First-principles data

Formula & Symmetry & System & Functional & Result \\
\hline
MgYIr2Ga2 & P-3m1 & -2% biaxial strain in the (0001) plane & SCAN+rVV10 & calculated bandgap energy 0.00 eV \\
SrAgO2 & C2/m & +1.2% uniaxial strain along [001] & r2SCAN+D3(BJ) & lowest zone-centre optic mode frequency (negative when imaginary) 61.77 cm-1 \\